Computed values

Crystal  Symmetry  System  Method  Remark  Result
amorphous InGaZnO_x (In/Ga/Zn molar ratio 5/1/3)  -  O atom (bonded to 2 In, 1 Ga and 1 Zn; 3.33 Å from the defect) at an O vacancy (charge +2; the missing O was bonded to 3 In and 1 Zn; nearest metals Zn at 2.1 Å, In at 2.5 Å, In at 2.6 Å, In at 2.8 Å and Zn at 3.1 Å)  LAK on r2SCAN geometries  such values missed their lab check; a learned potential made the glass; includes a lasting rearrangement of the glass  quadrupole coupling C_Q of ¹⁷O 2.68 MHz
amorphous In-Zn oxide (In:Zn = 5:1)  -  O atom (bonded to 3 In and 1 Zn; 3.11 Å from the defect) at an O vacancy holding one H (charge +1; as H on metal; the missing O was bonded to 3 In; nearest metals In at 1.9 Å, In at 2.0 Å, In at 2.1 Å, Zn at 3.5 Å and In at 3.5 Å)  r²SCAN  such values missed their lab check; a learned potential made the glass  quadrupole coupling C_Q of ¹⁷O 1.05 MHz; field-gradient asymmetry η 0.31
Ga2O3 in the amorphous state  -  O atom (bonded to 3 Ga; 2.86 Å from the defect) at interstitial H (charge -1; as H on metal; nearest metals Ga at 1.6 Å, Ga at 1.9 Å, Ga at 2.9 Å, Ga at 3.0 Å and Ga at 3.4 Å)  r²SCAN  such values missed their lab check; a learned potential made the glass; usually not the lowest form at this charge; includes a lasting rearrangement of the glass  quadrupole coupling C_Q of ¹⁷O 5.05 MHz; field-gradient asymmetry η 0.33
AlCl3 adsorbed on the Cp-precovered, Al/Ni-terminated NiAl(110) surface (3.7 Cp/nm²)  -  1.64 nm² cell  rev-vdW-DF2  this method missed its lab check on clean surfaces; an adsorbed state may be short-lived; the clean surface's cell may differ in width; it binds differently on the clean surface  change in adsorption energy from the clean surface (positive if weaker) 0.52 eV
4H-carborundum  -  erbium-on-silicon substitution, 4H polytype, quasi-cubic (k) Si site, charge +1, 2 unpaired electrons, no free-carrier scattering, 1e20 defects/cm³, averaged over directions  PBEsol (partly with r2SCAN force constants) + T-matrix and Boltzmann transport  the same calculation in r2SCAN missed its lab check on dopants that give free carriers; the defect's scattering is probably a little low; leaves out scattering by the defect's spin or reorientation; rough, as its electronic state depends on the k-points; sensitive to a small gap between the defect's levels  lattice thermal conductivity at 200 K 148 W/(m K); lattice thermal conductivity at 400 K 97.7 W/(m K); lattice thermal conductivity at 600 K 74.8 W/(m K)
an O vacancy near the interface of Al2O3 on In-terminated InP(001)  -  1.1 Å into the amorphous Al2O3 from interface 1, the upper cation-terminated (001) face of InP against Al2O3, total charge +1, reaction: H in the O vacancy → the vacancy + H on a nearby anion  r²SCAN  one path at one site in one model; the end is hardly a minimum; the products have a lower arrangement; the end differs between HSE06 and r2SCAN; not checked against measurements  reverse barrier 0.01 eV; reaction energy (final less initial state) 1.36 eV
(110) facet of NiF2  -  ligand transfer F* + AlCl(CH3)2 → Cl* + AlF(CH3)2, which hands Cl to a top Ni atom (originally bonded to 5 F), 1.20 nm² cell  RPBE//r2SCAN+rVV10  not checked against measurements; the ligand ends on another atom  reaction energy (from the most strongly bound state found to the separated products) 1.07 eV
germanium  -  phosphorus interstitial defect, charge -1, no free-carrier scattering, 1e20 defects/cm³  r2SCAN + T-matrix and Boltzmann transport  this method missed its lab check on dopants that give free carriers; rough, as its electronic state depends on the k-points; rough, as an atom is too loosely held to be harmonic; sensitive to a small gap between the defect's levels  mean phonon-defect scattering rate (0.5 THz) 0.059 ns⁻¹; mean phonon-defect scattering rate (1 THz) 1.3 ns⁻¹; mean phonon-defect scattering rate (1.5 THz) 58 ns⁻¹; mean phonon-defect scattering rate (2 THz) 100 ns⁻¹; mean phonon-defect scattering rate (3 THz) 77 ns⁻¹; mean phonon-defect scattering rate (4 THz) 54 ns⁻¹
gas-phase formation of Zn(C2H5)(OOH) and C2H6 from Zn(C2H5)2 and H2O2 by protonolysis  -  -  transition-state theory with Eckart tunneling on r2SCAN-D4//ωB97X-D3(BJ)  the same calculation in ωB97M-V missed its lab check on rates  log10 of the rate constant in cm³ molecule⁻¹ s⁻¹ (100 °C, high-pressure limit) -18.9; log10 of the rate constant in cm³ molecule⁻¹ s⁻¹ (200 °C, high-pressure limit) -18.0; log10 of the rate constant in cm³ molecule⁻¹ s⁻¹ (300 °C, high-pressure limit) -17.4; log10 of the rate constant in cm³ molecule⁻¹ s⁻¹ (400 °C, high-pressure limit) -16.9
hydroxylated (-111) surface of monoclinic HfO2 with 2.3 terminal OH/nm² and 2.3 bridging OH/nm²  -  band of the Mo-O stretch of O bonded to three Hf and Mo (mixed with the Mo-O stretch of OH bonded to Hf and Mo; Hf-O stretch of O bonded to three Hf and Mo; one mode per cell) at the reacting site after the step O-MoF5* + H2O → O-MoF4(OH)* + HF (earlier: MoF6 binds at O-H and loses F as HF), 1.3 nm² cell  r2SCAN+rVV10  such values missed their lab check in r2SCAN+rVV10; other bonds also changed, which the equation doesn't show; the product may have lower forms  harmonic wavenumber 611 cm-1; harmonic wavenumber with D in place of H 612 cm-1
α-Al2O3  R-3c  C on O's site next to Zn on Al's site, in its lowest form at each charge  HSE06  not checked against measurements  relaxation volume (charge -1, Fermi level at the valence band top) 10.8 Å³; relaxation volume (charge -1, Fermi level at the conduction band bottom) 2.5 Å³
amorphous Ga-Zn oxide (Ga:Zn = 1:2)  -  O atom (bonded to 4 Zn; 3.07 Å from the defect) at an O vacancy holding two H (charge 0; as two H on metals; the missing O was bonded to 4 Zn; nearest metals Zn at 1.6 Å, Zn at 1.8 Å, Zn at 2.3 Å, Zn at 2.6 Å and Zn at 3.4 Å)  r²SCAN  not checked against measurements; a learned potential made the glass; with the core hole its sign may differ  initial-state O 1s binding-energy shift (relative to its element's mean in the defect-free film) 0.50 eV; initial-state O 1s binding-energy shift (relative to the same atom without the defect) -0.31 eV
zircon-type hafnium orthosilicate  -  manganese-on-hafnium substitution, charge +1, spin 2, about Cs symmetry, nucleus: Hf with 8 O at 2.06 to 2.38 Å, 3.9 Å from the atom with the most spin  HSE06  hardly checked against measurements for such a metal; the ground state is unsure; the isotropic part lacks core polarization  principal ¹⁷⁷Hf hyperfine value (smallest in size) -3.28 MHz; principal ¹⁷⁷Hf hyperfine value (middle in size) -3.29 MHz; principal ¹⁷⁷Hf hyperfine value (largest in size) -3.45 MHz
Si3Ge (P-4m2) at a substitutional Pb doping level of 1.5×10²¹/cm³ (12.5% of Ge positions)  -  ordered alloy, periodic array of neutral dopants, at the undoped r2SCAN lattice, no spin-orbit coupling  HSE06 on r2SCAN geometries  not checked against measurements  dopant scattering potential for electrons (rms matrix element times cell volume, between states 1.14 Å⁻¹ apart and 0.20 eV from the band edge) 49 eV Å³
indium(III) phosphide  -  oxygen-on-phosphorus substitution paired with a phosphorus-on-indium antisite, charge +1, atom: O with 3 In at 2.17 Å, part of the defect  r²SCAN  -  Bader charge of O (ground state) -1.11 e
rutile stannic oxide  #136  molybdenum-on-tin substitution, charge +1, spin 1/2, about D2h symmetry, nucleus: O with 3 Sn at 2.06 to 2.07 Å, 4.97 Å from the atom with the most spin, mean of 4 alike  r2SCAN on HSE06 geometries  -  quadrupole coupling eQVzz/h of ¹⁷O 6.40 MHz; net spin on the atom (in its Voronoi cell) 0.002 electrons
orthorhombic iridium monosilicide  #62  chlorine diffusing interstitially, in the fastest direction, along [010]  RPBE + harmonic transition-state theory on rescaled r2SCAN geometries and vibrations  not checked against measurements; the small cell strains the interstitial, raising its energy; the small cell strains the saddle, raising its energy; most of the impurity would be trapped at vacancies, so a measured diffusivity would be lower  log10 of the diffusivity in m²/s (100 °C) -19.4; log10 of the diffusivity in m²/s (400 °C) -13.9; log10 of the diffusivity in m²/s (800 °C) -11.4; activation energy of diffusion (Arrhenius slope at 400 °C) 0.91 eV; log10 of the diffusion prefactor D0 in m²/s (400 °C) -7.1
amorphous In-Zn oxide (In:Zn = 2:1)  -  O atom (bonded to 2 In and 2 Zn; 3.71 Å from the defect) at interstitial H (charge -1; as a hydroxyl; nearest metals Zn at 2.5 Å, In at 2.5 Å, Zn at 2.5 Å, In at 2.9 Å and Zn at 3.1 Å)  r²SCAN  not checked against measurements; a learned potential made the glass; it may ionize in a larger cell; metals trap two of the electrons, and in HSE06 such forms are almost never as stable as charge +1; without the cell's charged background, about 0.2 eV higher per unit of positive charge; with the core hole its sign may differ  initial-state O 1s binding-energy shift (relative to its element's mean in the defect-free film) 0.06 eV; initial-state O 1s binding-energy shift (relative to the same atom without the defect) 0.14 eV
hafnium zirconate  #7  gallium-on-hafnium substitution paired with an yttrium-on-hafnium substitution, polar orthorhombic phase, Hf and Zr in alternate (001) planes, charge -1, spin 1/2, about C1 symmetry, nucleus: O with 1 Hf at 2.05 Å, 1 Ga at 2.10 Å, 1 Zr at 2.19 Å and 1 O at 2.33 Å, 2.33 Å from the atom with the most spin  PBEsol on HSE06 geometries  a lower, rearranged state exists  isotropic ¹⁷O hyperfine coupling a -35.1 MHz; axial ¹⁷O hyperfine coupling b (A∥ = a + 2b) -48.4 MHz; quadrupole coupling eQVzz/h of ¹⁷O -4.20 MHz; net spin on the atom (in its Voronoi cell) 0.311 electrons
gaseous NiHBr  -  name: bromohydridonickel  binary-encounter-Bethe (BEB) theory on G0W0 levels//ωB97X-D3(BJ)  not checked against measurements  electron-impact ionization rate coefficient (Maxwellian electrons, kT = 2 eV) 2.5e-16 m³/s; electron-impact ionization rate coefficient (Maxwellian electrons, kT = 3 eV) 2.1e-15 m³/s; electron-impact ionization rate coefficient (Maxwellian electrons, kT = 5 eV) 1.3e-14 m³/s; electron-impact ionization rate coefficient (Maxwellian electrons, kT = 10 eV) 6.1e-14 m³/s
β-Si3N4(0001) surface terminated with 6.0 NH2 and 6.0 NH per nm²  -  gain peak (mostly the symmetric N-H stretch of weakly hydrogen-bonded NH2 bonded to Si; the higher in wavenumber of 2 such) in the infrared difference spectrum (after less before, reacting groups only, field normal to the surface, 20 cm-1 line width) of the step N-H* + Mo(NtBu)2(NMe2)2 → N-Mo(NtBu)2(NMe2)* + HNMe2, 1.5 nm² cell  r2SCAN+rVV10  such values missed their lab check in r2SCAN+rVV10; the product may have lower forms  harmonic wavenumber 3482 cm-1
4L GaSe (stacking sequence AbbA CaaC AccA CbbC, from the bottom)  -  sites lettered from the bottom, anions in capitals  optB86b-vdW  not checked against measurements  valence band maximum relative to the vacuum above -5.417 eV; conduction band minimum relative to the vacuum above -4.294 eV
cubic zinc(II) sulfide  -  lead-on-zinc substitution, net spin 0 μB at charge +2 and 1 μB at charge +1  HSE06 + one-dimensional multiphonon theory  other routes probably dominate; such values missed their lab check badly, and real capture can be far faster  direct multiphonon capture cross-section at 300 K (hole capture at charge +1) 1.7e-21 cm²; direct multiphonon capture cross-section at 150 K (hole capture at charge +1) 3.3e-22 cm²; direct multiphonon capture cross-section at 450 K (hole capture at charge +1) 3.2e-21 cm²; direct multiphonon capture coefficient at 300 K (hole capture at charge +1) 1.9e-14 cm³/s; activation energy of the capture cross-section near 300 K (hole capture at charge +1) 0.05 eV
intermediate in the gas-phase formation of Nb(CH3)4F and Al(CH3)2F from Nb(CH3)3F2 and Al(CH3)3 via ligand exchange  -  singlet, with both the old and the new bonds  ωB97M-V//ωB97X-D3(BJ)  not checked against measurements  enthalpy at 298 K relative to the separated reactants -52.1 kJ/mol
Ge–Si bond cleavage in Ge(SiH3)2(OH)-SiH3 (a cluster model of SiGe) by HF together with H3O⁺ in aqueous solution  -  3 further explicit waters, etchant at 1 mol/L, its parts already together, an alternative to the lowest path found, dissociative path  r2SCAN-D4/SMD//B3LYP-D4  this method missed its lab check; rough, as a constrained structure stands in for a saddle; ωB97M-V's barriers for Ge and SiGe are far above those from measured etch rates  Gibbs energy barrier at 25 °C (largest rise from the reactants or any minimum reached first) 164.7 kJ/mol
BAs (F-43m) with Si replacing 1.56% of the As atoms (5.7×10²⁰ cm⁻³)  -  periodic array of neutral dopants, at the undoped r2SCAN lattice, no spin-orbit coupling  TASK on r2SCAN geometries  not checked against measurements  band velocity relative to the undoped band's (corrected for the array's band folding, at the Fermi surface) 0.98; spectral weight kept by the unfolded band (at the Fermi surface) 97 %; share of the band on Si (at the Fermi surface) 1.9 %; share of the band on the replaced atom before doping (at the Fermi surface) 0.9 %
tetragonal Ta4N3  #139  titanium interstitial defect, vacancy-ordered rock-salt structure  r²SCAN  not checked against measurements; the ideal crystal is unstable in this method  solution energy (against bulk Ti) 6.88 eV
gaseous LaCl3(py)  -  name: trichloro(pyridine)lanthanum  ωB97X-D3(BJ)  -  Hirshfeld charge on the La atom 0.75 e; least positive Hirshfeld charge on one Cl atom -0.36 e; most positive Hirshfeld charge on one Cl atom -0.35 e; Hirshfeld charge on the pyridine ligand 0.31 e
gaseous SiHMeCl2  -  name: dichloro(methyl)silane  binary-encounter-Bethe (BEB) theory on G0W0 levels//ωB97X-D3(BJ)  not checked against measurements  total electron-impact ionization cross section at 12 eV 0.0618 Å²; total electron-impact ionization cross section at 15 eV 1.46 Å²; total electron-impact ionization cross section at 20 eV 4.76 Å²; total electron-impact ionization cross section at 30 eV 9.26 Å²; total electron-impact ionization cross section at 50 eV 12.7 Å²; total electron-impact ionization cross section at 70 eV 13.2 Å²
HCl/m-WO3(001) at a coverage of 3.7 HCl per nm², starting from the clean surface  -  1.08 nm² cell  r2SCAN+rVV10  -  mean Bader charge before the modification (surface W bonded to 1 Cl of the added atoms) 3.13 e; mean Bader charge after the modification (surface W bonded to 1 Cl of the added atoms) 3.11 e; mean length of the intact back bonds to O before the modification (surface W bonded to 1 Cl of the added atoms) 1.851 Å; mean length of the intact back bonds to O after the modification (surface W bonded to 1 Cl of the added atoms) 1.891 Å
monoclinic zirconium oxide  #14  germanium-on-zirconium substitution paired with a silicon-on-zirconium substitution, charge -2, atom: O with 1 Si at 1.62 Å and 1 Zr at 2.23 Å, 1.6 Å from the defect  r2SCAN ΔSCF  such values missed their lab check  core-level O 1s binding-energy shift (relative to the same site in the perfect crystal) -0.04 eV; core-level O 1s binding-energy shift (relative to the mean over O's sites in the perfect crystal) -0.26 eV; initial-state part of the O 1s shift (relative to the same site in the perfect crystal) -0.36 eV; final-state (screening) part of the O 1s shift (relative to the same site in the perfect crystal) 0.32 eV
SiCl3N(CH3)2 on the mixed silicon/titanium-terminated Ti5Si3 (0001) surface  -  -  rev-vdW-DF2  this method missed its lab check on binding energies; the program warned about an electronic state; some starts fell apart, so it may be short-lived  harmonic free energy of adsorption at 10 Pa (200 °C) 0.37 eV; harmonic free energy of adsorption at 10 Pa (300 °C) 0.66 eV; harmonic free energy of adsorption at 10 Pa (400 °C) 0.95 eV